First-principles data

Formula & System & Method & Remark & Quadrupole coupling C_Q of ⁶⁷Zn [MHz] \\
\hline
InGaZnO$_4$ (amorphous) & Zn atom (bonded to 5 O; 3.93 Å from the defect) at an O vacancy holding two H (charge +2; as one H on metal and a hydroxyl; the missing O was bonded to 1 In and 2 Ga; nearest metals Ga at 1.9 Å, Ga at 2.1 Å, In at 2.3 Å, Zn at 2.9 Å and Zn at 3.1 Å) & HSE06 on r2SCAN geometries & such values missed their lab check; a learned potential made the glass; includes a lasting rearrangement of the glass & 19.3 \\
amorphous In-Ga-Zn oxide (In:Ga:Zn = 1:1:4) & Zn atom (bonded to 4 O; 3.02 Å from the defect) at interstitial H (charge -1; as H on metal; nearest metals Ga at 1.5 Å, Ga at 2.3 Å, Zn at 2.5 Å, Zn at 3.0 Å and Ga at 3.1 Å) & HSE06 on r2SCAN geometries & such values missed their lab check; a learned potential made the glass; usually not the lowest form at this charge & 24.4 \\